Simulation summary

compound; symmetry; functional; magnetic moment [μ_B/atom]
Ca2YTaO6; P21/c; DFT (r2SCAN); 0.0
TaRu3; P6_3/mmc; DFT-PBE; 0.0
CsVBr3; P63/mmc; r2SCAN+U; 0.0
BaLa2PdO5; P4/mbm; DFT-PBE; 0.0